First-principles data

Al2O3 on Al0.25Ga0.75N(0001), Ga atom (bonded to 2 N at 2.00 to 2.01 Å and 1 Al at 2.77 Å; 2.3 Å from the defect's centre; 0.5 Å into the Al0.25Ga0.75N from the interface at the Ga face (0001) of Al0.25Ga0.75N) at an N vacancy (charge +1; 1.5 Å into the Al0.25Ga0.75N from the interface at the Ga face (0001) of Al0.25Ga0.75N) in a stack by HSE06 (remark: one small model of the interface; the glass has partly ordered; includes a wider rearrangement of the stack; atoms move off their sites) => ground-state Ga partial charge from intrinsic atomic orbitals 0.43 e
amorphous HfO2 on amorphous InGaZn4O7, Ga atom (bonded to 3 O at 1.86 to 1.90 Å and 1 N at 1.96 Å; bonded to the added N; 0.3 Å into the amorphous InGaZn4O7 from the interface) at an O vacancy with added NH (charge +4; 0.4 Å into the amorphous InGaZn4O7 from the interface) in a stack by HSE06 (remark: one small model of the interface; includes a wider rearrangement of the stack; atoms move off their sites; the passivant doesn't stay bonded at the defect) => ground-state Ga partial charge from intrinsic atomic orbitals 0.91 e